| formula | symmetry | system | theory | remark | result |
|---|---|---|---|---|---|
| monoclinic SnPbLi₂S₂Se₂ | No. 5 | antimony incorporated on the sulfur sublattice (Sb_S), 1 out of 8 | vdW-DF2 | doubtful | computed widest band gap in the vicinity of the Fermi level 0.550 eV |
| cubic AlMn₂Mo(110) surface | No. 225 | 4.1 Å thick film | r²SCAN | doubtful | surface energy per unit area 1.94 J/m² |